Computed values

When an S atom (in a molecule with no bond to the surface; bonded to 3 O and C) of intact adsorbed MeSO3H on (101)-oriented α-cristobalite SiO2 with a single-silanol surface concentration of 4.9 × 10¹⁴ cm⁻² (adsorbate coverage of 0.61 per nm²) is calculated with r2SCAN ΔSCF on r2SCAN+rVV10 geometries (remark: its lab check passed, but had no case like this), the S 2p3/2 XPS binding energy referred to the vacuum level of the surface before adsorption and calibrated to a single measured peak is 174.35 eV.